DFT results

compound  case  method  remark  result
hydrogen interstitial near the heterointerface of an amorphous Al2O3 film on amorphous InGa3Zn2O8  within amorphous InGa3Zn2O8, 1.4 Å off interface 2, attached to 1 O in charge state q = +1, to 2 Ga in charge state q = -1  HSE  one site in one model; one charge is only metastable; this method missed its lab check  thermodynamic transition level ε(+1/0) relative to the valence band maximum of amorphous InGa3Zn2O8 5.38 eV; (+1/0) charge transition level below the CBM of amorphous InGa3Zn2O8 -2.52 eV; thermodynamic transition level ε(+1/0) relative to the valence band maximum of amorphous Al2O3 5.00 eV; (+1/0) charge transition level below the CBM of amorphous Al2O3 0.44 eV
Ga vacancy containing 2 extra H near the interface of an amorphous HfO2 film on amorphous InGa3Zn2O8  3.0 Å into the a-InGa3Zn2O8 from interface 1  r²SCAN  one site in one model; a metastable level in HSE06; the glass itself may hold the carrier; the passivant doesn't stay bonded at the defect; includes a wider rearrangement of the stack; an unsure charge correction; the same calculation in HSE06 missed its lab check  thermodynamic transition level ε(+2/+1) relative to the valence band maximum of amorphous InGa3Zn2O8 1.31 eV; thermodynamic transition level ε(+1/0) relative to the valence band maximum of amorphous InGa3Zn2O8 1.10 eV